Computed values

- ordered Hg0.5Cd0.5O [C2/m]: DD-RSH-CAM with spin-orbit coupling calculated excess of the least direct gap over the band gap by DD-RSH-CAM 0.04 eV